Calculated properties

Compound, Functional, Remark, Result
VNi2 on AlN(000-1), r2SCAN with HSE06 band edges, this method failed its lab check, electron injection barrier 2.21 eV; hole injection barrier 3.39 eV
amorphous Al0.9Er0.1O1.5 on GaN, r2SCAN with hybrid band edges, a learned potential made the glass; this method failed a lab check: barrier for electrons; 4f levels left out, "conduction band offset (CBO, Al0.9Er0.1O1.5 relative to GaN) 2.542 eV"
Imm2 Cu2GeTe3(010) on Pa-3 RuSe2(100), r2SCAN+rVV10 with HSE06 band edges, this method failed a lab check: a barrier's change between two metals on one substrate, electron injection barrier 0.15 eV; hole injection barrier 1.08 eV
Cd(0001) on MgSiN2(100) (β-NaFeO2 structure), r2SCAN+rVV10 with HSE06 band edges, -, electron injection barrier 3.40 eV
PdPb2/Si(100), r2SCAN with HSE06 band edges, this method failed its lab check, electron injection barrier 0.66 eV; hole injection barrier 0.46 eV
Al0.5Ca0.5O0.76N0.33/4H-SiC interface, r2SCAN with hybrid band edges, a learned potential made the glass; this method failed a lab check: barrier for electrons, "conduction band offset (CBO, Al0.5Ca0.5O0.76N0.33 relative to 4H-SiC) 0.029 eV"
"C49-TiSi2/Si(111), with Be segregation", r2SCAN with HSE06 band edges, this method failed its lab check, electron injection barrier 0.44 eV; hole injection barrier 0.68 eV
AlInAs2(001) (P-4m2) [zincblende (100)] contacted by YSe(100) (Fm-3m), r2SCAN+rVV10 with HSE06 band edges, this method failed a lab check: a barrier's change between two metals on one substrate, electron injection barrier 0.20 eV; hole injection barrier 1.20 eV
Zr5Pb3 on AlGaN2(0001), r2SCAN with HSE06 band edges, this method failed its lab check, electron injection barrier 1.44 eV; hole injection barrier 2.75 eV
NbCr2 on 6H-SiC(000-1), r2SCAN with HSE06 band edges, this method failed its lab check, electron injection barrier 1.09 eV; hole injection barrier 1.82 eV
ZrGe2/InAlAs2(001), r2SCAN with HSE06 band edges, this method failed a lab check: a barrier's change between two contacts on one III–V crystal; this method failed a lab check: a barrier's change between two nitrides or other such compounds on Si or Ge, electron injection barrier 0.75 eV; hole injection barrier 0.61 eV
1L-MoS2/RhTe2, r2SCAN+rVV10 with HSE06 band edges, "this method failed a lab check: a barrier's change between two contacts, against spectra", electron injection barrier 0.781 eV; hole injection barrier 1.297 eV
Rh2Sn on 4H-SiC(0001), r2SCAN with HSE06 band edges, this method failed its lab check, electron injection barrier 1.24 eV; hole injection barrier 1.90 eV
Cr(110) bonded to Y2SiO5(001), r2SCAN+rVV10 with HSE06 band edges, -, electron injection barrier 2.60 eV
Ba4Ta2O9(0001) (P6_3/m) contacted by Ag(100) (Fm-3m), r2SCAN+rVV10 with HSE06 band edges, this method failed a lab check: a barrier's change between two metals on one substrate, electron injection barrier 4.65 eV; hole injection barrier 0.95 eV
Cu(001) bonded to K-terminated KMgF3(001), r2SCAN+rVV10 with HSE06 band edges, -, electron injection barrier 5.53 eV